Simulation summary

Calculations on interstitial Au in Mg2Sn2As3P [C2] with r2SCAN+rVV10 yield a volume change on inserting one Au atom of 32.9 Å^3 and a net cell magnetic moment change ΔM for one added Au atom of 0.00 Bohr magnetons. Calculations on the Au_{i} defect in Hg3BeSe4 [I-42m] with r2SCAN+rVV10 yield a volume change on inserting one Au atom of 31.5 Å^3 and a net cell magnetic moment change ΔM for one added Au atom of 0.00 Bohr magnetons.